Calculated properties

## MeOH adsorbed on Ge(111), with one Cl on each top Ge atom, coverage 0.80 per nm², intact
r2SCAN+rVV10 results
shortest nonbonded distance from adsorbate H to surface Cl: 2.72 Å
largest change in C-H bond length on adsorption: 0.002 Å
largest change in O-H bond length on adsorption: 0.002 Å
largest change in C-O bond length on adsorption: -0.001 Å

## SiH(NMe2)3 adsorbed on Si(111), with one Cl on each top Si atom, coverage 0.87 per nm², intact
r2SCAN+rVV10 results
remark: the gap nearly closes, so it's sensitive to the cell and method
shortest nonbonded distance from adsorbate H to surface Cl: 2.84 Å